| crystal | space group | system | functional | remark | substitution energy [eV] |
|---|---|---|---|---|---|
| monoclinic ScIBr | P21/m, No. 11 | point defect Se_{Br}, substitution level 1/8 | MS-PBEl | doubtful: it includes the strain energy of another functional's geometry | -0.86 |
| PdNi7Ge4 | Pm | Cu substituting for Ni (site 2 of 7), 1 in 14 | vdW-DF | doubtful: it includes the strain energy of another functional's geometry | 0.58 |
| Mg2Zn5O7 | C2/m | In substituting for Zn (site 1 of 3), 1 in 15 | PET-OMat-S+D3(BJ) (machine-learned potential) | - | 0.94 |
| Sr2Au5Al5 | Pmmm | Ag substituting for Au (next to 6 Al), 1 in 10 | r2SCAN+SOC | doubtful: it includes the strain energy of another functional's geometry | 0.77 |
| K4CdCl6 | R-3c | Hg substituting for Cd, 1 in 4 | PET-OMat-S (machine-learned potential) | - | 1.61 |
| orthorhombic Sn3GaLa4 | Pmm2, No. 25 | point defect Zn_{Ga}, substitution level 1/4 | HSE06 | - | 0.81 |
| tetragonal Ag2Au2Sr | I4/mmm, No. 139 | point defect In_{Ag}, substitution level 1/10 | PBEsol | - | -0.49 |
| monoclinic Sc6GeS5 | C2/m, No. 12 | point defect P_{S} (site 3 of 3), substitution level 1/20 | r2SCAN | - | 0.57 |